DFT results

orthorhombic Zn2Cd2BeS5 (Imm2, no. 44)
functional: PBEsol
bulk modulus: 74 GPa

trigonal Ga2Cd3 (P-3m1, no. 164)
functional: LDA
lowest optical phonon at the zone centre (negative if imaginary): 59.41 cm⁻¹

Sc3In3GaN7 (R3m), +1% biaxial strain in the (0001) plane, other dimensions held
functional: PBEsol
lowest optical phonon at the zone centre (negative if imaginary): 63.29 cm⁻¹

marcasite-type NiSb2
functional: HSE06
remark: doubtful: it includes the strain energy of another functional's geometry
energy of formation: -0.26 eV per atom
measured: formation enthalpy = -74.1 kJ/mol, or -0.256 eV/atom (ε)

rhombohedral Ga4BAs5 (R3m, no. 160), uniaxially strained by +1% along [11-20], zero transverse strain
functional: r2SCAN
remark: without LO-TO splitting
top optical phonon: 633 cm⁻¹

trigonal Zn2SiO4 (P-3m1, no. 164)
functional: r2SCAN
mean lattice thermal conductivity at 300 K: 2.218 W/(m K)
lattice thermal conductivity across the c axis at 300 K: 1.715 W/(m K)
mean lattice thermal conductivity at 300 K with a single isotope of each element: 2.232 W/(m K)

trigonal Be6S5O (P31m, no. 157), under biaxial strain of +1.6% in the (0001) plane
functional: r2SCAN
lowest optical phonon at the zone centre (negative if imaginary): 182.8 cm⁻¹
mean electronic relative permittivity: 4.835
long-wavelength refractive index (mean over directions): 2.199
birefringence (extraordinary less ordinary index): 0.013

Ga2SeTe2 (Imm2)
functional: r2SCAN
energy of formation: -0.49 eV per atom

rhombohedral Na2SiSO6 (R3, no. 146)
functional: ωB97X
calculated smallest direct gap: 11.74 eV

cubic GaNiTa (F-43m, no. 216), under biaxial strain of +1% in the (001) plane
functional: PET-OMat-S (machine-learned potential)
volume: 16.0 Å³ per atom

rhombohedral Na2CsP (R3m, no. 160)
functional: PBEsol
bulk modulus: 14 GPa

monoclinic Fe2TlNaSe4 (C2, no. 5)
functional: PBEsol
lowest optical phonon at the zone centre (negative if imaginary): 28.20 cm⁻¹